First-principles data

Task: estimate the r2SCAN result for monoclinic CaMgTi2O6 (space group P2_1/m, No. 11) (remark: without LO-TO splitting).
Answer: top zone-centre optical mode 803 1/cm

Task: estimate the r2SCAN result for tetragonal CeRuBN (space group P4/nmm, No. 129).
Answer: ΔHf -1.06 eV per atom